{"compound": "NiAs-type IrSn", "space_group": "P63/mmc", "method": "r²SCAN + Boltzmann transport", "remark": "this method missed its lab check", "phonon-limited resistivity at 673 K (along a) [μΩ cm]": 18.2, "phonon-limited resistivity at 673 K (along c) [μΩ cm]": 39.9, "phonon-limited resistivity at 673 K (averaged over directions) [μΩ cm]": 22.2}